First-principles data

Formula  Case  Method  Remark  Result
GaN  interstitial Ga, charge +2, spin 1/2, about C3v symmetry, nucleus: N with 5 Ga at 1.95 to 2.23 Å, 1.95 Å from the atom with the most spin, mean of 3 alike  HSE06  -  ¹⁴N Fermi contact hyperfine constant 33.1 MHz; ¹⁴N anisotropic hyperfine constant b (A∥ = a + 2b) 3.36 MHz; ¹⁴N NQCC 0.71 MHz; asymmetry parameter η 0.37; net unpaired spin inside the atomic Voronoi polyhedron 0.070 electrons; spin-up minus spin-down s occupation in the atom's PAW sphere 0.011 electrons
beta-Si3N4  complex of interstitial O and an Al-for-Si substitution, charge 0, spin 1/2, about C1 symmetry, nucleus: N with 2 Si at 1.73 to 1.74 Å and 1 Al at 1.84 Å, 2.33 Å from the atom with the most spin  PBEsol on HSE06 geometries  -  ¹⁴N Fermi contact hyperfine constant 12.2 MHz; ¹⁴N anisotropic hyperfine constant b (A∥ = a + 2b) 16.2 MHz; ¹⁴N NQCC -1.32 MHz; net unpaired spin inside the atomic Voronoi polyhedron 0.322 electrons
AlN  Ge-for-Al substitution, charge 0, spin 1/2, about Cs symmetry, nucleus: N with 3 Al at 1.86 to 1.89 Å and 1 Ge at 2.00 Å, 2.0 Å from the atom with the most spin  HSE06  this charge is never the stable one  ¹⁴N Fermi contact hyperfine constant 74.0 MHz; ¹⁴N anisotropic hyperfine constant b (A∥ = a + 2b) 5.54 MHz; ¹⁴N NQCC 1.44 MHz; asymmetry parameter η 0.30; net unpaired spin inside the atomic Voronoi polyhedron 0.131 electrons; spin-up minus spin-down s occupation in the atom's PAW sphere 0.024 electrons